Calculated properties

We ran SevenNet-0 (machine-learned potential) on In₆P₅As (P3m1) and found that its lowest optical phonon at the zone centre (negative if imaginary) is 32.76 cm⁻¹.
When WMo (Cmme) (+1.5% biaxial strain in the (001) plane) is calculated with PW91, the density of states within about 0.2 eV of the Fermi level is 0.560 states/eV per atom and the mean Fermi velocity is 7.374 10⁵ m/s.
We ran DFT (PBE) on B2 ScAl (Pm-3m) and found that its bulk modulus is 77 GPa.
We ran DFT (PBE) on MgBiSbSe₄ (C2/m) (-1% uniaxial strain along [100]) and found that its volume is 28.1 Å³ per atom.